First-principles data

compound & space group & case & method & remark & result \\
\hline
MgCd3Zn2Se6 & Cm & -1% biaxial strain in the (001) plane & PBEsol+D3(BJ) & - & theoretical electronic band gap 0.99 eV \\
Ba$_2$Cu$_2$MnO$_2$Se$_2$ & I4/mmm, no. 139 & - & HSE06 & doubtful: it includes the strain energy of another functional's geometry & E$_{form}$ -1.61 eV/atom \\